According to r2SCAN molecular dynamics, the recoil ejection of Si from the surface of α-cristobalite SiO2(101) with 4.9 F per nm² (kick along the outward normal to the Si atom, which has 4 Si-O bonds to the surface and lies 2.44 Å below the highest atom, 1.63 nm² cell at 0 K, one trajectory after a recoil of 32.23 eV) has a kinetic energy of the Si along the normal (at 34.25 fs) of 6.62 eV, a kinetic energy of the Si along the normal (at 42.48 fs) of 5.00 eV, a kinetic energy of the Si along the normal (at 50.21 fs) of 4.11 eV, a kinetic energy of the Si along the normal (at 60.47 fs) of 3.42 eV and a kinetic energy of the Si along the normal (at 71.51 fs) of 3.08 eV.